When V3S2 in I4/mmm, No. 139 (at 6 gigapascals) is calculated with HSE06+D3(BJ), the density of electronic states g(E) within roughly 0.2 eV on either side of the Fermi level is 0.332 states/eV per atom. When PbHg3S2Te2 in Amm2, No. 38 is calculated with HSE06 hybrid DFT, the theoretical direct gap E_g,dir is 1.196 eV and the hole effective mass m_h* harmonically averaged over directions is 0.551 mₑ.